Calculated properties

ωB97X-D3(BJ) gives gaseous NFBr2⁻ (doublet, much stretched, anion of: dibromofluoroamine) a N–F separation of 1.377 Å and a shortest nitrogen–bromine distance of 1.887 Å.
ωB97X-D3(BJ) gives gaseous NF3 (name: nitrogen trifluoride) a distance from central N to ligand F of 1.365 Å and a F–N–F angle of 102 °.